Computed values

DFT-LDA run on Zn₅CdSeTe₅ (space group No. 156), neutral F in an interstitial position (Fᵢ), 36-atom supercell, referenced to the pure elements (remark: doubtful: it includes the strain energy of another functional's geometry) finished: defect formation enthalpy ΔHf = -2.10 eV
BEEF-vdW run on RhRu₂Ta (space group No. 123), neutral vacant Ta site (VTa), 32-atom supercell, referenced to the pure elements (remark: doubtful: it includes the strain energy of another functional's geometry) finished: defect formation enthalpy ΔHf = 4.26 eV
HSE run on BiTi₄N₂S (space group No. 187) finished: mean density of states in a window of roughly ±0.4 eV centred on EF = 0.372 states/eV per atom
HSE run on HfGe2Si3N8 (space group R-3m), Al substituting for Si, 1 in 6 finished: calculated largest energy gap near the Fermi level = 2.159 eV, calculated HOMO-LUMO gap = 0.000 eV